Simulation summary

r²SCAN+rVV10 run on PbSnS2 (space group No. 26) finished: maximum electron or hole effective mass over all directions = 1.30 m_0
DFT (r2SCAN) run on CsTlBi2S4 (space group No. 10) finished: maximum electron or hole effective mass over all directions = 0.65 m_0